compound	space group	theory	result
Ag2VGaO4	C2/m	r²SCAN	largest local magnetic moment (spin contribution) 1.744 μB
B1 Ge1 Li1 S4	No. 82	DSH	theoretical VBM–CBM gap 4.24 eV